Relaxed structures from a DFT study of As on Se's site at the Se core of the 30° Shockley partial in ZnSe (F-43m)

They can include metastable forms and reference structures, such as a clean host or a free molecule. Learned potentials proposed many of the starting structures, and made any amorphous part.

The defect in the dipole's cell (AsSe287Zn288, charge -1), relaxed in r2SCAN:
576
Lattice="21.4935 -19.6491 0.9503 20.2659 19.6491 -1.1305 0 0 16.0278" pbc="T T T"
Se 11.006 9.38 -0.538
Zn 27.237 10.265 -0.523
Se 27.23 12.684 -0.485
Se 15.699 6.133 -0.379
Zn 24.955 6.981 -0.412
Se 17.991 9.396 -0.379
Se 24.936 9.416 -0.43
Zn 13.328 10.179 -0.44
Zn 20.304 10.218 -0.376
Se 13.354 12.66 -0.436
Se 20.314 12.67 -0.355
Zn 15.685 13.462 -0.364
Zn 22.634 13.508 -0.387
Zn 22.721 3.691 -0.267
Se 22.665 6.137 -0.35
Zn 18.005 6.937 -0.346
Se 22.663 15.952 -0.318
Zn 18.075 16.761 -0.271
Se 25.25 -0.421 -0.067
Zn 20.608 0.411 -0.084
Zn 27.491 0.47 -0.09
Zn 13.629 0.384 -0.003
Se 16.157 -3.684 0.144
Se 23.12 -3.679 0.096
Zn 18.437 -2.858 0.085
Zn 25.425 -2.88 0.123
Se 27.864 -6.946 0.25
Se 30.203 -3.626 0.233
Se 13.919 -6.967 0.322
Zn 30.186 -6.133 0.325
Zn 11.527 -2.766 0.264
Zn 9.285 -6.137 0.54
Se 9.267 -3.744 0.609
Zn 32.554 -2.915 0.572
Se 37.228 -3.719 0.659
Zn 4.73 -2.845 0.744
Se 39.682 -0.426 0.805
Se 4.789 -0.398 0.855
Se 32.766 -0.417 0.852
Zn 37.409 0.417 0.854
Zn 2.535 0.431 0.954
Zn 9.492 0.242 1.104
Se 37.579 2.864 1.057
Zn 5.132 3.672 1.188
Zn 33.082 3.8 1.201
Se 33.068 6.212 1.268
Zn 30.741 0.674 1.402
Se 9.809 2.796 1.389
Zn 7.524 6.892 1.394
Se 30.754 3.037 1.451
Se 12.168 6.057 1.536
Zn 28.412 7.039 1.458
Se 28.409 9.457 1.468
Zn 26.089 13.524 1.53
Zn 12.159 3.53 1.572
Se 26.133 6.164 1.588
Zn 14.476 6.887 1.609
Se 14.494 9.37 1.572
Se 21.468 9.401 1.625
Zn 16.812 10.186 1.622
Zn 23.774 10.239 1.58
Se 16.838 12.653 1.639
Se 23.774 12.677 1.608
Se 16.962 2.856 1.723
Se 23.901 2.862 1.746
Zn 19.248 3.673 1.747
Zn 26.16 3.732 1.663
Se 19.19 6.129 1.664
Zn 21.489 6.953 1.653
Zn 19.162 13.48 1.654
Se 19.208 15.937 1.724
Zn 21.541 16.781 1.698
Se 21.792 -0.415 1.937
Se 28.71 -0.405 1.939
Zn 17.16 0.401 1.927
Zn 24.065 0.418 1.919
Se 14.913 -0.422 1.984
Se 24.249 -16.762 2.107
Zn 19.641 -15.942 2.132
Se 19.629 -3.678 2.096
Se 26.64 -3.673 2.148
Zn 14.953 -2.857 2.139
Zn 21.924 -2.867 2.086
Se 19.702 -13.491 2.206
Se 26.661 -13.501 2.225
Zn 22.03 -12.671 2.188
Se 22.043 -10.212 2.21
Zn 17.415 -9.382 2.246
Zn 24.366 -9.408 2.227
Se 17.384 -6.944 2.225
Se 24.355 -6.942 2.192
Zn 26.675 -6.15 2.237
Zn 19.685 -6.126 2.179
Zn 28.96 -2.895 2.193
Zn 15.125 -12.637 2.29
Se 29.018 -10.258 2.317
Se 15.106 -10.21 2.324
Se 31.352 -6.951 2.348
Zn 12.751 -6.123 2.331
Se 12.695 -3.723 2.263
Zn 31.338 -9.447 2.401
Zn 10.462 -9.379 2.479
Se 10.448 -6.966 2.525
Zn 33.687 -6.183 2.512
Se 33.731 -3.698 2.578
Zn 8.146 -2.809 2.602
Se 5.829 -3.702 2.733
Zn 36.086 -2.904 2.665
Se 36.229 -0.435 2.844
Zn 40.853 0.421 2.819
Se 1.368 -0.41 2.949
Zn 6.014 0.37 2.856
Zn 33.988 0.465 2.877
Se 8.212 -0.457 2.992
Zn 36.477 3.719 3.072
Se 6.26 2.849 3.199
Se 34.149 2.89 3.183
Zn 31.913 7.032 3.29
Zn 8.664 3.525 3.386
Se 8.667 6.057 3.415
Se 29.592 6.239 3.448
Zn 29.554 3.834 3.471
Zn 10.989 6.875 3.514
Se 11.003 9.374 3.468
Zn 27.242 10.273 3.483
Se 27.239 12.694 3.52
Se 13.431 2.801 3.626
Se 15.687 6.107 3.623
Zn 24.957 6.985 3.596
Se 17.987 9.386 3.628
Se 24.94 9.42 3.577
Zn 13.325 10.177 3.566
Zn 20.3 10.213 3.63
Se 13.353 12.658 3.571
Zn 15.684 13.461 3.642
Zn 22.633 13.506 3.62
Se 27.336 2.893 3.671
Zn 15.719 3.635 3.696
Zn 22.723 3.693 3.741
Se 22.667 6.138 3.659
Zn 17.994 6.924 3.658
Se 20.313 12.666 3.653
Se 22.665 15.952 3.691
Zn 18.074 16.76 3.735
Se 20.444 2.859 3.764
Se 11.448 -0.51 3.867
Se 18.344 -0.415 3.949
Se 25.252 -0.421 3.94
Zn 20.615 0.411 3.929
Zn 27.492 0.47 3.916
Zn 13.659 0.321 3.964
Se 20.766 -16.774 4.127
Zn 23.109 -15.948 4.111
Se 16.156 -3.685 4.148
Se 23.122 -3.68 4.102
Zn 18.44 -2.862 4.091
Zn 25.427 -2.881 4.131
Se 23.173 -13.486 4.189
Zn 18.568 -12.661 4.217
Zn 25.511 -12.685 4.221
Se 18.569 -10.215 4.243
Se 25.529 -10.213 4.237
Zn 20.884 -9.397 4.214
Se 20.863 -6.944 4.185
Zn 16.21 -6.119 4.231
Zn 23.174 -6.139 4.187
Se 30.202 -3.624 4.24
Se 16.248 -13.491 4.28
Zn 13.945 -9.385 4.337
Zn 27.86 -9.425 4.302
Se 13.918 -6.963 4.329
Se 27.863 -6.939 4.256
Zn 30.186 -6.131 4.332
Zn 11.573 -2.849 4.301
Se 11.629 -10.199 4.465
Zn 9.293 -6.119 4.545
Se 9.273 -3.717 4.602
Zn 32.553 -2.915 4.58
Se 37.227 -3.72 4.665
Zn 4.731 -2.845 4.753
Se 39.681 -0.426 4.81
Se 4.798 -0.397 4.876
Se 32.766 -0.416 4.859
Zn 37.409 0.416 4.861
Zn 2.538 0.429 4.966
Se 37.58 2.864 5.064
Zn 5.114 3.679 5.185
Zn 33.082 3.8 5.208
Se 33.068 6.212 5.276
Zn 30.741 0.674 5.41
Se 9.895 2.773 5.442
Zn 7.511 6.917 5.383
Se 30.754 3.038 5.458
Se 12.182 6.089 5.54
Zn 28.413 7.041 5.465
Se 28.41 9.459 5.475
Zn 26.098 13.528 5.536
Zn 12.205 3.597 5.583
Se 26.134 6.165 5.595
Zn 14.496 6.898 5.615
Se 14.498 9.376 5.578
Se 21.468 9.402 5.632
Zn 16.816 10.188 5.628
Zn 23.776 10.242 5.587
Se 16.839 12.654 5.645
Se 23.78 12.682 5.614
Se 16.95 2.852 5.727
Zn 26.161 3.733 5.67
Se 19.185 6.126 5.671
Zn 21.485 6.953 5.659
Zn 19.163 13.48 5.661
Se 19.206 15.936 5.73
Zn 21.538 16.781 5.705
Zn 10.273 0.276 5.766
Se 23.903 2.862 5.753
Zn 19.242 3.67 5.751
Se 21.798 -0.417 5.946
Se 28.71 -0.405 5.946
Zn 17.145 0.401 5.93
Zn 24.07 0.419 5.927
Se 14.884 -0.428 5.992
Se 24.241 -16.763 6.115
Zn 19.643 -15.943 6.139
Se 19.633 -3.681 6.102
Zn 21.927 -2.869 6.092
Se 19.703 -13.491 6.214
Se 26.655 -13.496 6.229
Zn 22.031 -12.671 6.197
Se 22.044 -10.213 6.218
Zn 24.367 -9.409 6.236
Se 17.387 -6.947 6.23
Se 24.356 -6.942 6.2
Zn 26.675 -6.151 6.247
Zn 19.689 -6.128 6.185
Se 26.64 -3.673 6.156
Zn 14.982 -2.866 6.153
Zn 28.96 -2.894 6.2
Zn 15.126 -12.638 6.296
Se 15.107 -10.211 6.329
Se 29.014 -10.244 6.319
Zn 17.417 -9.385 6.252
Zn 12.757 -6.142 6.343
Se 12.717 -3.728 6.296
Zn 31.34 -9.449 6.408
Se 31.352 -6.952 6.355
Zn 10.463 -9.38 6.484
Se 10.449 -6.965 6.528
Zn 33.688 -6.184 6.519
Se 33.731 -3.699 6.585
Zn 8.175 -2.85 6.637
Se 5.846 -3.692 6.739
Zn 36.086 -2.904 6.672
Zn 40.849 0.422 6.825
Se 8.215 -0.434 6.911
Se 36.229 -0.435 6.85
Zn 5.985 0.443 6.87
Zn 33.989 0.465 6.884
Se 1.362 -0.41 6.954
Zn 36.477 3.719 7.079
Se 6.274 2.887 7.195
Se 34.149 2.889 7.189
Zn 31.913 7.034 7.298
Zn 8.679 3.617 7.377
Se 8.664 6.106 7.404
Zn 29.555 3.835 7.478
Se 29.592 6.24 7.455
Zn 11.001 6.878 7.532
Se 11.006 9.376 7.477
Zn 27.242 10.273 7.491
Se 27.24 12.696 7.529
Se 13.443 2.83 7.64
Se 15.689 6.113 7.635
Zn 24.956 6.985 7.602
Se 17.987 9.387 7.635
Se 24.94 9.421 7.584
Zn 13.328 10.176 7.575
Zn 20.3 10.213 7.638
Se 13.353 12.657 7.578
Zn 15.684 13.46 7.65
Zn 22.634 13.506 7.627
Se 27.337 2.894 7.678
Zn 15.743 3.645 7.715
Zn 22.721 3.692 7.746
Se 22.666 6.138 7.664
Zn 17.997 6.926 7.668
Se 20.314 12.666 7.659
Se 22.665 15.951 7.695
Zn 18.073 16.759 7.742
Se 20.44 2.859 7.769
Se 11.452 -0.463 7.935
Se 18.338 -0.416 7.946
Se 25.253 -0.42 7.949
Zn 20.611 0.411 7.932
Zn 27.494 0.471 7.924
Zn 13.694 0.386 7.986
Se 20.766 -16.774 8.136
Zn 23.109 -15.947 8.124
Se 23.122 -3.68 8.11
Zn 18.449 -2.863 8.098
Zn 25.427 -2.88 8.138
Se 23.173 -13.486 8.198
Zn 18.568 -12.661 8.225
Zn 25.513 -12.689 8.234
Se 25.529 -10.216 8.246
Zn 20.884 -9.397 8.221
Se 20.864 -6.944 8.193
Zn 16.217 -6.126 8.237
Zn 23.174 -6.139 8.195
Se 16.168 -3.691 8.158
Se 30.202 -3.625 8.247
Se 16.248 -13.492 8.286
Se 18.569 -10.215 8.251
Zn 13.947 -9.39 8.344
Zn 27.862 -9.432 8.317
Se 13.923 -6.968 8.337
Se 27.863 -6.944 8.265
Zn 30.185 -6.133 8.339
Zn 11.55 -2.862 8.299
Se 11.629 -10.197 8.473
Zn 9.298 -6.136 8.554
Se 9.273 -3.726 8.624
Zn 32.553 -2.915 8.586
Se 37.227 -3.721 8.672
Zn 4.731 -2.846 8.761
Se 39.68 -0.427 8.817
Se 4.8 -0.398 8.865
Se 32.766 -0.417 8.866
Zn 37.407 0.416 8.868
Zn 2.54 0.43 8.965
Zn 9.398 0.275 9.077
Se 37.578 2.864 9.071
Zn 5.131 3.672 9.214
Zn 33.083 3.8 9.214
Se 33.068 6.212 9.282
Zn 30.742 0.674 9.416
Se 9.818 2.764 9.387
Zn 7.522 6.891 9.42
Se 30.754 3.038 9.465
Zn 28.413 7.042 9.472
Se 28.41 9.461 9.482
Zn 26.09 13.52 9.549
Zn 12.175 3.523 9.615
Se 12.164 6.043 9.55
Se 26.134 6.166 9.601
Zn 14.474 6.878 9.627
Se 14.491 9.361 9.585
Se 21.466 9.399 9.639
Zn 16.809 10.181 9.636
Zn 23.773 10.237 9.595
Se 23.774 12.675 9.622
Se 16.956 2.852 9.74
Zn 26.16 3.733 9.676
Se 19.186 6.126 9.678
Zn 21.486 6.951 9.666
Se 16.836 12.649 9.652
Zn 19.16 13.477 9.667
Se 19.206 15.934 9.736
Zn 21.539 16.779 9.712
Se 23.902 2.863 9.759
Zn 19.246 3.67 9.76
Zn 17.147 0.399 9.931
Zn 24.066 0.419 9.933
Se 14.888 -0.425 9.987
Se 21.793 -0.416 9.951
Se 28.711 -0.405 9.954
Se 24.251 -16.764 10.121
Zn 19.641 -15.942 10.147
Se 19.633 -3.68 10.112
Zn 21.928 -2.868 10.1
Se 19.702 -13.491 10.221
Se 26.66 -13.503 10.24
Zn 22.029 -12.67 10.204
Se 22.042 -10.212 10.225
Zn 24.365 -9.408 10.243
Se 17.388 -6.945 10.241
Se 24.355 -6.942 10.207
Zn 19.689 -6.127 10.193
Se 26.64 -3.672 10.163
Zn 14.973 -2.866 10.151
Zn 28.961 -2.895 10.207
Zn 15.127 -12.64 10.302
Se 29.017 -10.26 10.332
Se 15.109 -10.214 10.335
Zn 17.417 -9.384 10.26
Zn 12.754 -6.128 10.343
Zn 26.674 -6.149 10.253
Se 12.708 -3.717 10.293
Zn 31.337 -9.449 10.416
Se 31.351 -6.953 10.362
Zn 10.463 -9.375 10.494
Se 10.449 -6.96 10.542
Zn 33.687 -6.184 10.526
Se 33.731 -3.699 10.592
Zn 8.142 -2.822 10.649
Se 5.827 -3.706 10.748
Zn 36.085 -2.904 10.679
Zn 40.852 0.42 10.829
Se 36.228 -0.435 10.857
Zn 6.012 0.367 10.882
Zn 33.988 0.465 10.892
Se 8.216 -0.465 10.993
Se 1.365 -0.411 10.956
Zn 36.477 3.719 11.087
Se 6.268 2.843 11.214
Se 34.149 2.89 11.197
Zn 31.912 7.033 11.303
Zn 8.686 3.485 11.43
Se 8.671 6.032 11.422
Zn 29.554 3.834 11.484
Se 29.592 6.239 11.461
Zn 10.986 6.869 11.533
Se 11.002 9.369 11.48
Zn 27.242 10.274 11.5
Se 27.241 12.694 11.537
Se 15.686 6.106 11.639
Zn 24.957 6.985 11.609
Se 17.986 9.384 11.642
Se 24.94 9.42 11.591
Zn 13.324 10.174 11.579
Zn 20.298 10.211 11.644
Se 13.352 12.656 11.583
Zn 22.631 13.504 11.635
Se 13.431 2.794 11.653
Se 27.336 2.894 11.685
Zn 15.716 3.633 11.72
Se 22.667 6.138 11.671
Zn 17.993 6.922 11.674
Se 20.311 12.664 11.666
Zn 15.683 13.46 11.655
Se 22.661 15.949 11.703
Zn 18.073 16.76 11.748
Se 11.428 -0.5 11.817
Se 20.443 2.859 11.776
Zn 22.723 3.693 11.754
Zn 20.608 0.411 11.938
Zn 27.492 0.47 11.931
Se 18.334 -0.413 11.951
Se 25.252 -0.421 11.954
Zn 13.639 0.301 12.003
Se 20.766 -16.774 12.141
Zn 23.109 -15.948 12.128
Se 23.122 -3.68 12.118
Zn 18.439 -2.86 12.104
Zn 25.426 -2.88 12.146
Se 23.172 -13.487 12.203
Zn 18.568 -12.66 12.233
Zn 25.511 -12.687 12.239
Zn 20.884 -9.396 12.229
Se 20.863 -6.944 12.201
Zn 16.21 -6.115 12.244
Zn 23.173 -6.139 12.203
Se 16.157 -3.68 12.165
Se 16.248 -13.491 12.295
Se 18.569 -10.214 12.259
Se 25.528 -10.215 12.251
Zn 13.947 -9.389 12.347
Zn 27.86 -9.426 12.318
Se 13.922 -6.969 12.335
Se 27.863 -6.94 12.27
Zn 30.186 -6.132 12.347
Se 30.203 -3.625 12.254
Zn 11.567 -2.819 12.342
Se 11.63 -10.199 12.478
Zn 9.294 -6.111 12.57
Se 9.273 -3.713 12.632
Zn 32.554 -2.915 12.594
Se 37.227 -3.721 12.679
Zn 4.727 -2.847 12.774
Se 39.682 -0.426 12.823
Se 4.785 -0.403 12.884
Se 32.766 -0.417 12.873
Zn 37.409 0.417 12.874
Zn 2.532 0.428 12.974
Se 37.58 2.864 13.078
Zn 5.122 3.671 13.207
Zn 33.082 3.8 13.222
Se 33.067 6.212 13.289
Zn 30.741 0.674 13.424
Zn 7.519 6.904 13.393
Se 9.904 2.736 13.456
Se 30.753 3.038 13.472
Zn 28.413 7.039 13.478
Se 28.409 9.456 13.489
Zn 12.193 3.596 13.615
Se 12.183 6.093 13.553
Se 26.133 6.163 13.609
Zn 14.494 6.901 13.631
Se 14.498 9.379 13.591
Se 21.468 9.402 13.646
Zn 16.816 10.191 13.642
Zn 23.774 10.24 13.601
Se 23.776 12.679 13.628
Zn 26.093 13.528 13.553
Se 16.955 2.857 13.742
Zn 26.16 3.731 13.683
Se 19.187 6.128 13.684
Zn 21.487 6.953 13.672
Se 16.838 12.656 13.659
Zn 19.162 13.481 13.674
Se 19.205 15.937 13.744
Zn 21.537 16.781 13.719
Se 23.902 2.862 13.766
Zn 19.243 3.672 13.765
Zn 10.447 0.203 13.893
Zn 17.136 0.402 13.937
Zn 24.065 0.418 13.939
Se 14.883 -0.413 14.016
Se 21.792 -0.416 13.956
Se 28.71 -0.405 13.96
Se 24.243 -16.764 14.127
Se 19.628 -3.678 14.117
Zn 21.923 -2.867 14.106
Zn 19.642 -15.943 14.153
Se 19.703 -13.491 14.228
Se 26.658 -13.501 14.241
Zn 22.031 -12.671 14.211
Se 22.043 -10.213 14.232
Se 17.384 -6.943 14.245
Se 24.356 -6.943 14.215
Zn 19.685 -6.125 14.2
Se 26.64 -3.673 14.171
Zn 28.96 -2.895 14.214
Zn 14.961 -2.848 14.168
Zn 15.125 -12.636 14.31
Se 29.017 -10.252 14.329
Se 15.105 -10.21 14.343
Zn 17.414 -9.381 14.267
Zn 24.367 -9.409 14.251
Zn 26.675 -6.152 14.262
Zn 12.757 -6.139 14.348
Se 12.716 -3.739 14.303
Zn 31.34 -9.451 14.42
Se 31.352 -6.954 14.368
Zn 10.462 -9.38 14.498
Se 10.449 -6.968 14.545
Zn 33.688 -6.184 14.533
Se 33.732 -3.699 14.599
Zn 36.087 -2.904 14.686
Zn 8.164 -2.81 14.675
Se 5.839 -3.697 14.754
Zn 40.849 0.421 14.838
Se 8.204 -0.423 14.905
Se 36.23 -0.435 14.864
Zn 5.996 0.417 14.883
Zn 33.989 0.465 14.898
Se 1.361 -0.41 14.967
Zn 36.477 3.72 15.093
Se 6.275 2.878 15.21
Se 34.149 2.89 15.203
Zn 31.912 7.033 15.311
Zn 8.689 3.597 15.38
Se 8.666 6.1 15.414
Zn 29.554 3.833 15.492
Se 29.592 6.238 15.469
Zn 10.998 6.88 15.544
Se 13.462 2.862 15.649
Se 27.336 2.893 15.692
Zn 15.745 3.666 15.727
Se 20.441 2.859 15.783
As 11.447 -0.431 15.988
Se 18.336 -0.412 15.957
Se 20.766 -16.774 16.149
Zn 23.11 -15.948 16.136
Se 23.175 -13.486 16.211
Zn 18.567 -12.659 16.239
Zn 25.517 -12.691 16.245
Zn 20.883 -9.396 16.235
Se 20.861 -6.943 16.206
Zn 23.171 -6.138 16.209
Se 16.247 -13.49 16.301
Se 18.567 -10.213 16.265
Se 25.531 -10.217 16.258
Zn 27.864 -9.436 16.327
Zn 16.208 -6.116 16.251
Zn 13.945 -9.386 16.358
Se 11.628 -10.199 16.486
